Calculated properties

According to HSE06 (partly with r2SCAN force constants) + T-matrix and Boltzmann transport, interstitial Na in diamond cubic Si in Fd-3m (charge +1, no free-carrier scattering, 1e20 defects/cm³) (remark: the same calculation in r2SCAN missed its lab check on dopants that give free carriers) has a ⟨τph-def⁻¹⟩ at 1 THz of 0.035 ns⁻¹, a ⟨τph-def⁻¹⟩ at 1.5 THz of 0.20 ns⁻¹, a ⟨τph-def⁻¹⟩ at 2 THz of 0.72 ns⁻¹, a ⟨τph-def⁻¹⟩ at 3 THz of 6.2 ns⁻¹, a ⟨τph-def⁻¹⟩ at 4 THz of 44 ns⁻¹ and a ⟨τph-def⁻¹⟩ at 6 THz of 120 ns⁻¹.
According to PBEsol (partly with r2SCAN force constants) + T-matrix and Boltzmann transport, a Se-on-C substitution (SeC) in 3C-SiC (charge +1, 1 unpaired electron, no free-carrier scattering, 1e20 defects/cm³) (remark: the same calculation in r2SCAN missed its lab check on dopants that give free carriers; the defect's scattering is probably a little low; leaves out scattering by the defect's spin or reorientation) has a ⟨τph-def⁻¹⟩ at 2 THz of 0.64 ns⁻¹, a ⟨τph-def⁻¹⟩ at 3 THz of 5.7 ns⁻¹, a ⟨τph-def⁻¹⟩ at 4 THz of 65 ns⁻¹, a ⟨τph-def⁻¹⟩ at 6 THz of 150 ns⁻¹, a ⟨τph-def⁻¹⟩ at 8 THz of 100 ns⁻¹ and a ⟨τph-def⁻¹⟩ at 12 THz of 110 ns⁻¹.
At the HSE06 (partly with r2SCAN force constants) + T-matrix and Boltzmann transport level, an As-on-O substitution (AsO) in zincite (ZnO) (charge -1, no free-carrier scattering, 1e20 defects/cm³) (remark: the same calculation in r2SCAN missed its lab check on dopants that give free carriers; the defect's scattering is probably a little low; the longest shear waves are probably too slow) shows a ⟨τph-def⁻¹⟩ at 0.5 THz of 0.064 ns⁻¹ and a ⟨τph-def⁻¹⟩ at 1 THz of 1.4 ns⁻¹.
At the HSE06 (partly with r2SCAN force constants) + T-matrix and Boltzmann transport level, a vacancy on O's site in beta-Ga2O3 in C2/m (threefold (two tetrahedral Ga neighbors) O site, charge +2, no free-carrier scattering, 1e20 defects/cm³) (remark: the same calculation in r2SCAN missed its lab check on dopants that give free carriers; the defect's scattering is probably a little low; the longest shear waves are probably too slow; a lower structure may have been missed; this charge state may not be the stable one) shows a ⟨τph-def⁻¹⟩ at 1 THz of 0.69 ns⁻¹.
According to HSE06 (partly with r2SCAN force constants) + T-matrix and Boltzmann transport, Y on a lattice site (YC) in diamond (C) (neutral, 1 unpaired electron, 1e20 defects/cm³) (remark: the same calculation in r2SCAN missed its lab check; leaves out scattering by the defect's spin or reorientation; from a small supercell, whose images affect the defect strongly; rough, as an atom is too loosely held to be harmonic) has a ⟨τph-def⁻¹⟩ at 4 THz of 130 ns⁻¹, a ⟨τph-def⁻¹⟩ at 6 THz of 430 ns⁻¹, a ⟨τph-def⁻¹⟩ at 8 THz of 60 ns⁻¹, a ⟨τph-def⁻¹⟩ at 12 THz of 99 ns⁻¹, a ⟨τph-def⁻¹⟩ at 16 THz of 180 ns⁻¹ and a ⟨τph-def⁻¹⟩ at 24 THz of 150 ns⁻¹.
At the HSE06 (partly with r2SCAN force constants) + T-matrix and Boltzmann transport level, a Ta interstitial (Ta_i) in wurtzite AlN (charge +5, no free-carrier scattering, 1e20 defects/cm³) (remark: the same calculation in r2SCAN missed its lab check on dopants that give free carriers; the defect's scattering is probably a little low) shows a ⟨τph-def⁻¹⟩ at 2 THz of 17 ns⁻¹, a ⟨τph-def⁻¹⟩ at 3 THz of 230 ns⁻¹, a ⟨τph-def⁻¹⟩ at 4 THz of 180 ns⁻¹, a ⟨τph-def⁻¹⟩ at 6 THz of 210 ns⁻¹, a ⟨τph-def⁻¹⟩ at 8 THz of 290 ns⁻¹ and a ⟨τph-def⁻¹⟩ at 12 THz of 420 ns⁻¹.